harmonic transition-state theory on rev-vdW-DF2 gives the reaction SiFCH3* → SiCH3* + F* on Si-terminated tetragonal MoSi2(112) (remark: this method missed its lab check on barriers) a log₁₀ of the forward rate constant k_f (s⁻¹) at 200 °C of 5.5, a log₁₀ of the forward rate constant k_f (s⁻¹) at 300 °C of 6.8 and a log₁₀ of the forward rate constant k_f (s⁻¹) at 400 °C of 7.6.

harmonic transition-state theory on r2SCAN+rVV10//rev-vdW-DF2 gives cyclo[C(CH2)CHCHCHCH]* + O* → cyclo[C(CH)CHCHCHCH]* + OH* on Rh(211) (remark: the same calculation in rev-vdW-DF2 missed its lab check on barriers; the slab's lower magnetic state isn't used) a log10 of the forward reaction rate per site in s⁻¹ at unit coverages and 200 °C of 1.1, a log10 of the forward reaction rate per site in s⁻¹ at unit coverages and 300 °C of 3.1, a log10 of the forward reaction rate per site in s⁻¹ at unit coverages and 400 °C of 4.6 and a log10 of the backward rate constant in site⁻¹ s⁻¹ at 300 °C and unit coverages of 3.6.

harmonic transition-state theory on optB88-vdW//rev-vdW-DF2 gives the reaction Ti(NH3)Cl2* → TiCl2* + NH3* on N/Ti-terminated TiN(100) (remark: the same calculation in rev-vdW-DF2 missed its lab check on barriers) a log₁₀ of the forward rate constant k_f (s⁻¹) at 200 °C of 9.4, a log₁₀ of the forward rate constant k_f (s⁻¹) at 300 °C of 9.9, a log₁₀ of the forward rate constant k_f (s⁻¹) at 400 °C of 10.3 and a log10 of the backward rate constant in site⁻¹ s⁻¹ at 300 °C and unit coverages of 10.2.

harmonic transition-state theory on optB88-vdW//rev-vdW-DF2 predicts that the surface reaction Hf(N(CH3)2)(NH3)(ads) → Hf(NH3)(ads) + N(CH3)2(ads) on HfN(100), Hf/N-terminated (remark: the same calculation in rev-vdW-DF2 missed its lab check on barriers; the program warned about an electronic state) has a log₁₀ of the forward rate constant k_f (s⁻¹) at 200 °C of -0.7, a log₁₀ of the forward rate constant k_f (s⁻¹) at 300 °C of 1.7, a log₁₀ of the forward rate constant k_f (s⁻¹) at 400 °C of 3.3 and a log10 of the backward rate constant in site⁻¹ s⁻¹ at 300 °C and unit coverages of 8.3.

harmonic transition-state theory on RPBE//rev-vdW-DF2 gives the H-transfer step from adsorbed HCN to the Cu(111) surface, HCN* → CN* + H* (remark: the reactant is unbound in this method, so this means little) a log₁₀ of the forward rate constant k_f (s⁻¹) at 200 °C of 3.4, a log₁₀ of the forward rate constant k_f (s⁻¹) at 300 °C of 5.0 and a log₁₀ of the forward rate constant k_f (s⁻¹) at 400 °C of 6.2.

harmonic transition-state theory on rev-vdW-DF2 gives SiHCl(ads) → SiCl(ads) + H(ads) on Si-terminated IrSi(011) (axes b < a < c) (remark: this method missed its lab check on barriers; the saddle has no imaginary mode on a rigid slab) a log₁₀ of the forward rate constant k_f (s⁻¹) at 200 °C of 9.6, a log₁₀ of the forward rate constant k_f (s⁻¹) at 300 °C of 10.2, a log₁₀ of the forward rate constant k_f (s⁻¹) at 400 °C of 10.6 and a log10 of the backward rate constant in site⁻¹ s⁻¹ at 300 °C and unit coverages of 10.3.

harmonic transition-state theory on optB88-vdW//rev-vdW-DF2 predicts that the H-transfer step from adsorbed BHBr2 to the Mo(321) surface, BHBr2* → BBr2* + H* (remark: the same calculation in rev-vdW-DF2 missed its lab check on barriers) has a log₁₀ of the forward rate constant k_f (s⁻¹) at 200 °C of 7.8, a log₁₀ of the forward rate constant k_f (s⁻¹) at 300 °C of 8.8, a log₁₀ of the forward rate constant k_f (s⁻¹) at 400 °C of 9.5, a log10 of the backward rate constant in site⁻¹ s⁻¹ at 300 °C and unit coverages of 9.2 and a log₁₀ of the surface reaction probability per collision from the gas phase at 300 °C of 0.0.

harmonic transition-state theory on r2SCAN+rVV10//rev-vdW-DF2 gives the reaction TaNBr* → TaN* + Br* on N-terminated ε-TaN(10-11) (remark: the same calculation in rev-vdW-DF2 missed its lab check on barriers) a log₁₀ of the forward rate constant k_f (s⁻¹) at 200 °C of 8.4, a log₁₀ of the forward rate constant k_f (s⁻¹) at 300 °C of 9.1, a log₁₀ of the forward rate constant k_f (s⁻¹) at 400 °C of 9.6 and a log10 of the backward rate constant in site⁻¹ s⁻¹ at 300 °C and unit coverages of 9.9.

harmonic transition-state theory on optB88-vdW//rev-vdW-DF2 predicts that the reaction Mo(C6H6)(NH2)* → Mo(NH2)* + C6H6* on Mo/N-terminated β-Mo2N(001) (remark: the same calculation in rev-vdW-DF2 missed its lab check on barriers; DFT didn't follow the whole path) has a log₁₀ of the forward rate constant k_f (s⁻¹) at 200 °C of 4.1, a log₁₀ of the forward rate constant k_f (s⁻¹) at 300 °C of 5.6, a log₁₀ of the forward rate constant k_f (s⁻¹) at 400 °C of 6.7 and a log10 of the backward rate constant in site⁻¹ s⁻¹ at 300 °C and unit coverages of 2.6.

harmonic transition-state theory on optB88-vdW//rev-vdW-DF2 gives the reaction Ti(N(CH3)2)3(Cp)* → Ti(CH3NCH2)(N(CH3)2)2(Cp)* + H* on Al-terminated γ-TiAl(110) (remark: the same calculation in rev-vdW-DF2 missed its lab check on barriers) a log₁₀ of the forward rate constant k_f (s⁻¹) at 200 °C of 2.2, a log₁₀ of the forward rate constant k_f (s⁻¹) at 300 °C of 4.0, a log₁₀ of the forward rate constant k_f (s⁻¹) at 400 °C of 5.2, a log10 of the backward rate constant in site⁻¹ s⁻¹ at 300 °C and unit coverages of 2.7 and a log₁₀ of the surface reaction probability per collision from the gas phase at 300 °C of -6.7.

harmonic transition-state theory on rev-vdW-DF2 gives the reaction TiF4* + SiI3* → TiF3* + SiFI3* on Si-terminated C49-TiSi2(021) (axes a < c < b) (remark: this method missed its lab check on barriers; the surface itself rearranges; an adsorbate has partly split; further bonds break past the saddle) a log10 of the forward reaction rate per site in s⁻¹ at unit coverages and 200 °C of 7.8, a log10 of the forward reaction rate per site in s⁻¹ at unit coverages and 300 °C of 8.5 and a log10 of the forward reaction rate per site in s⁻¹ at unit coverages and 400 °C of 9.0.

harmonic transition-state theory on optB88-vdW//rev-vdW-DF2 gives the F-transfer step from adsorbed SiF4 to the Ir(211) surface, SiF4* → SiF3* + F* (remark: the same calculation in rev-vdW-DF2 missed its lab check on barriers) a log₁₀ of the forward rate constant k_f (s⁻¹) at 200 °C of 4.0, a log₁₀ of the forward rate constant k_f (s⁻¹) at 300 °C of 5.4, a log₁₀ of the forward rate constant k_f (s⁻¹) at 400 °C of 6.3, a log10 of the backward rate constant in site⁻¹ s⁻¹ at 300 °C and unit coverages of 4.4 and a log₁₀ of the surface reaction probability per collision from the gas phase at 300 °C of -6.8.

harmonic transition-state theory on optB88-vdW//rev-vdW-DF2 predicts that the surface reaction Al(CH3CH(CH2)CH3)3(ads) + TiBr4(ads) → Al(CH3CH(CH2)CH3)3Br(ads) + TiBr3(ads) on Al-terminated Al3Ti(110) (remark: the same calculation in rev-vdW-DF2 missed its lab check on barriers; the program warned about an electronic state) has a log10 of the forward reaction rate per site in s⁻¹ at unit coverages and 200 °C of 8.9, a log10 of the forward reaction rate per site in s⁻¹ at unit coverages and 300 °C of 9.7, a log10 of the forward reaction rate per site in s⁻¹ at unit coverages and 400 °C of 10.3 and a log10 of the backward rate constant in site⁻¹ s⁻¹ at 300 °C and unit coverages of 9.0.

harmonic transition-state theory on optB88-vdW//rev-vdW-DF2 predicts that the surface step CH3CH* + O* → CH3C* + OH* on the (111) face of nickel (remark: the same calculation in rev-vdW-DF2 missed its lab check on barriers) has a log10 of the forward reaction rate per site in s⁻¹ at unit coverages and 200 °C of 2.4, a log10 of the forward reaction rate per site in s⁻¹ at unit coverages and 300 °C of 4.3, a log10 of the forward reaction rate per site in s⁻¹ at unit coverages and 400 °C of 5.7 and a log10 of the backward rate constant in site⁻¹ s⁻¹ at 300 °C and unit coverages of 0.3.

harmonic transition-state theory on RPBE//rev-vdW-DF2 predicts that the reaction CH3CH2CH3* → CH3CH2CH2* + H* on Ni/Si-terminated NiSi(010) (axes b < a < c) (remark: the reactant is unbound in this method, so this means little) has a log₁₀ of the forward rate constant k_f (s⁻¹) at 200 °C of -3.0, a log₁₀ of the forward rate constant k_f (s⁻¹) at 300 °C of -0.4 and a log₁₀ of the forward rate constant k_f (s⁻¹) at 400 °C of 1.4.

harmonic transition-state theory on r2SCAN+rVV10//rev-vdW-DF2 gives the dissociation of adsorbed CH3O into adsorbed HCHO and H on the Al/Sc-terminated Al3Sc(111) surface (remark: the same calculation in rev-vdW-DF2 missed its lab check on barriers) a log₁₀ of the forward rate constant k_f (s⁻¹) at 200 °C of -0.3, a log₁₀ of the forward rate constant k_f (s⁻¹) at 300 °C of 1.9, a log₁₀ of the forward rate constant k_f (s⁻¹) at 400 °C of 3.5 and a log10 of the backward rate constant in site⁻¹ s⁻¹ at 300 °C and unit coverages of 3.5.

harmonic transition-state theory on RPBE//rev-vdW-DF2 predicts that Al(N(CH3)2)Cl* → Al(N(CH3)2)* + Cl* on Al-terminated Al3Ta(110) has a log₁₀ of the forward rate constant k_f (s⁻¹) at 200 °C of 4.8, a log₁₀ of the forward rate constant k_f (s⁻¹) at 300 °C of 6.1, a log₁₀ of the forward rate constant k_f (s⁻¹) at 400 °C of 7.0 and a log10 of the backward rate constant in site⁻¹ s⁻¹ at 300 °C and unit coverages of 12.7.

harmonic transition-state theory on rev-vdW-DF2 gives the reaction Ru(cymene)(chd)* + O* → Ru(cyclo[C(CH(CH2)(CH3))CHCHC(CH3)CHCH])(chd)* + OH* on Ru(10-15) (chd: 1,3-cyclohexadiene, cymene: p-cymene) (remark: this method missed its lab check on barriers; close to its periodic image, so may depend on the cell's size; the barrier may be far too high, as the path may not begin at the reactant's lowest pose) a log10 of the forward reaction rate per site in s⁻¹ at unit coverages and 200 °C of -6.7, a log10 of the forward reaction rate per site in s⁻¹ at unit coverages and 300 °C of -3.3, a log10 of the forward reaction rate per site in s⁻¹ at unit coverages and 400 °C of -0.9 and a log10 of the backward rate constant in site⁻¹ s⁻¹ at 300 °C and unit coverages of 0.9.

harmonic transition-state theory on optB88-vdW//rev-vdW-DF2 gives the reaction HCO* → CH* + O* on Al-terminated θ-CuAl2(001) (remark: the same calculation in rev-vdW-DF2 missed its lab check on barriers) a log₁₀ of the forward rate constant k_f (s⁻¹) at 200 °C of 8.0, a log₁₀ of the forward rate constant k_f (s⁻¹) at 300 °C of 8.9, a log₁₀ of the forward rate constant k_f (s⁻¹) at 400 °C of 9.6 and a log10 of the backward rate constant in site⁻¹ s⁻¹ at 300 °C and unit coverages of -9.3.

harmonic transition-state theory on r2SCAN+rVV10//rev-vdW-DF2 gives chain-C6(ad) → CCCC(ad) + C2(ad) on the Si termination of CoSi2(111) (chain-C6: a chain of bare carbon atoms) (remark: the same calculation in rev-vdW-DF2 missed its lab check on barriers; the surface itself rearranges) a log₁₀ of the forward rate constant k_f (s⁻¹) at 200 °C of 0.9, a log₁₀ of the forward rate constant k_f (s⁻¹) at 300 °C of 3.2, a log₁₀ of the forward rate constant k_f (s⁻¹) at 400 °C of 4.8 and a log10 of the backward rate constant in site⁻¹ s⁻¹ at 300 °C and unit coverages of 4.5.

harmonic transition-state theory on rev-vdW-DF2 predicts that the reaction HCN* → CN* + H* on W(110) (remark: this method missed its lab check on barriers) has a log₁₀ of the forward rate constant k_f (s⁻¹) at 200 °C of 2.1, a log₁₀ of the forward rate constant k_f (s⁻¹) at 300 °C of 4.1, a log₁₀ of the forward rate constant k_f (s⁻¹) at 400 °C of 5.5, a log10 of the backward rate constant in site⁻¹ s⁻¹ at 300 °C and unit coverages of 2.7 and a log₁₀ of the surface reaction probability per collision from the gas phase at 300 °C of 0.0.

harmonic transition-state theory on rev-vdW-DF2 gives the reaction Sc(CH3NC(CH3)NCH2)* → Sc* + CH3NC(CH3)NCH2* on Sc/Si-terminated ScSi(010) (axes c < a < b) (remark: this method missed its lab check on barriers; the program warned about an electronic state) a log₁₀ of the forward rate constant k_f (s⁻¹) at 200 °C of -4.8, a log₁₀ of the forward rate constant k_f (s⁻¹) at 300 °C of -1.7, a log₁₀ of the forward rate constant k_f (s⁻¹) at 400 °C of 0.4 and a log10 of the backward rate constant in site⁻¹ s⁻¹ at 300 °C and unit coverages of 9.5.

harmonic transition-state theory on rev-vdW-DF2 predicts that loss of one Cl atom from adsorbed SiH2Cl to the surface, forming SiH2* and Cl*, on Si-terminated Mo3Si(110) (remark: this method missed its lab check on barriers) has a log₁₀ of the forward rate constant k_f (s⁻¹) at 200 °C of 11.1, a log₁₀ of the forward rate constant k_f (s⁻¹) at 300 °C of 11.4, a log₁₀ of the forward rate constant k_f (s⁻¹) at 400 °C of 11.5 and a log10 of the backward rate constant in site⁻¹ s⁻¹ at 300 °C and unit coverages of 10.6.

harmonic transition-state theory on optB88-vdW//rev-vdW-DF2 gives Al(acac)I2* → AlI2* + acac* on the Al/Ni-terminated NiAl(110) surface (acac: acetylacetonate) (remark: the same calculation in rev-vdW-DF2 missed its lab check on barriers; the path may rise further; only an estimate, as no saddle converged; further bonds break past the saddle) a log₁₀ of the forward rate constant k_f (s⁻¹) at 200 °C of 6.4, a log₁₀ of the forward rate constant k_f (s⁻¹) at 300 °C of 7.6, a log₁₀ of the forward rate constant k_f (s⁻¹) at 400 °C of 8.4, a log10 of the backward rate constant in site⁻¹ s⁻¹ at 300 °C and unit coverages of 5.9 and a log₁₀ of the surface reaction probability per collision from the gas phase at 300 °C of -3.7.

harmonic transition-state theory on optB88-vdW//rev-vdW-DF2 gives the reaction Al(Me-amd)I2* → AlI2* + Me-amd* on Al/Ir-terminated IrAl(110) (Me-amd: N,N'-dimethylacetamidinate) (remark: the same calculation in rev-vdW-DF2 missed its lab check on barriers; an adsorbate has partly split) a log₁₀ of the forward rate constant k_f (s⁻¹) at 200 °C of 9.7, a log₁₀ of the forward rate constant k_f (s⁻¹) at 300 °C of 10.5 and a log₁₀ of the forward rate constant k_f (s⁻¹) at 400 °C of 10.9.

harmonic transition-state theory on rev-vdW-DF2 gives the reaction cyclo[C(CCH2)CHCHCHCH]* → cyclo[C(C)CHCHCHCH]* + CH2* on Ni-terminated δ-Ni2Si(100) (axes b < a < c) (remark: this method missed its lab check on barriers) a log₁₀ of the forward rate constant k_f (s⁻¹) at 200 °C of -0.6, a log₁₀ of the forward rate constant k_f (s⁻¹) at 300 °C of 1.8, a log₁₀ of the forward rate constant k_f (s⁻¹) at 400 °C of 3.4, a log10 of the backward rate constant in site⁻¹ s⁻¹ at 300 °C and unit coverages of 8.4 and a log₁₀ of the surface reaction probability per collision from the gas phase at 300 °C of 0.0.

harmonic transition-state theory on RPBE//rev-vdW-DF2 predicts that the dissociation of adsorbed CHC into adsorbed C2 and H on the Al/Co-terminated CoAl(110) surface has a log₁₀ of the forward rate constant k_f (s⁻¹) at 200 °C of 0.2, a log₁₀ of the forward rate constant k_f (s⁻¹) at 300 °C of 2.5 and a log₁₀ of the forward rate constant k_f (s⁻¹) at 400 °C of 4.1.